orthorhombic MoFeAs in #62; r²SCAN; ρλ along the worst axis: 43.1 ×10⁻¹⁶ Ω m²
tetragonal Y2Ni4AsP3 in #115; r²SCAN; ρλ along the worst axis: 32.2 ×10⁻¹⁶ Ω m²
triclinic Fe4Ni7Rh in #2; r²SCAN; ρλ along the worst axis: 13.3 ×10⁻¹⁶ Ω m²; degree of spin polarization of the current: 82 %
Cu2Au6Al in P42/mnm; r²SCAN; ρλ along the worst axis: 12.6 ×10⁻¹⁶ Ω m²
orthorhombic YNiGa4 in #63; r²SCAN; ρλ along the worst axis: 25.4 ×10⁻¹⁶ Ω m²
tetragonal Ni2CuGa2 in #127; r²SCAN; ρλ along the worst axis: 14.5 ×10⁻¹⁶ Ω m²
tetragonal Ca2MgGeN in #123; r²SCAN; ρλ along the worst axis: 45.3 ×10⁻¹⁶ Ω m²
orthorhombic LaHfNi10 in #47; r²SCAN; ρλ along the worst axis: 20.6 ×10⁻¹⁶ Ω m²; degree of spin polarization of the current: 11 %